rigid-ion Morse (force field) gives Ba₂TiSnO₆ (Fm-3m, no. 225) (remark: doubtful: the cell and its end members may not have kept one structure) an alloy formation enthalpy from the Pm-3m parent compounds BaSnO₃ and BaTiO₃ of -4.993 meV per atom.